Simulation summary

| Compound | System | Theory | Remark | log10 of the relative uptake rate on W(110) versus SiO$_{2}$ at 150 °C | log10 of the relative uptake rate on W(110) versus SiO$_{2}$ at 250 °C | log10 of the relative uptake rate on W(110) versus SiO$_{2}$ at 350 °C |
|---|---|---|---|---|---|---|
| pristine W(110) compared to a-SiO$_{2}$ with a surface OH density of 4.1 per nm² | initial uptake of (cyclopentadienyl)tris(dimethylamido)hafnium after the inhibitor butanoic acid (100 Pa; a full layer wherever it stays), precursor partial pressure 10 Pa | transition-state theory on rev-vdW-DF2//r2SCAN+rVV10 (no better than guessing on published processes) | this method missed its lab check on sticking probabilities; first steps on ideal surfaces, not a film's selectivity; one patch of a glass that a learned potential made; the slab has a lower form; this approach missed its lab check on selectivity; uptake on SiO2 is rough; uptake on W(110) is rough | 5.7 | 4.2 | 3.2 |